According to r²SCAN+rVV10, Al substituting for Co in Ac2CoSnO6 in C2/m (1 in 4) (remark: not the ground state) has a net μ_spin per cell of 8 Bohr magnetons and a maximum local spin moment of 2.423 Bohr magnetons. At the HSE06 level, Se at the Sb position in potassium silver antimonide (K2AgSb) in Cmcm, orthorhombic (12.5% Se) (remark: doubtful) shows a net μ_spin per cell of 0.250 Bohr magnetons and a maximum local spin moment of 0.010 Bohr magnetons. At the r²SCAN+D3(BJ) level, C at the S position (site 4 of 5) in 15R-ZnS (20% C) (remark: doubtful: the moment doesn't fit the electron count, so bands are partly filled on this k-mesh) shows a net μ_spin per cell of 1.719 Bohr magnetons and a maximum local spin moment of 0.863 Bohr magnetons. According to GGA-PBEsol, vanadium at the In position in TiAl3-type Pd3In (1 in 8) (remark: doubtful) has a net μ_spin per cell of 1.126 Bohr magnetons. According to GGA-PBEsol, Mn at the Sc position in 2H-ScCuO2 (1 in 8) has a net μ_spin per cell of 3.999 Bohr magnetons and a maximum local spin moment of 3.651 Bohr magnetons. According to WC, Sb at the Pd position (site 2 of 2) in barium calcium palladium oxide (Ba2CaPd3O6) in Fmmm, orthorhombic (1 in 6) has a net μ_spin per cell of 1 Bohr magnetons and a maximum local spin moment of 0.587 Bohr magnetons. At the GGA-PBEsol level, Mg at the Zn position in calcium zinc manganese oxide (Ca3ZnMnO6) in R-3c, rhombohedral (1 in 4) (remark: not the ground state) shows a net μ_spin per cell of 12 Bohr magnetons and a maximum local spin moment of 2.472 Bohr magnetons. At the r²SCAN level, a neutral Ag vacancy in rubidium silver bromide (Rb2AgBr3) in Pnma, orthorhombic (48-atom cell) (remark: doubtful) shows a net μ_spin per cell of 1 Bohr magnetons.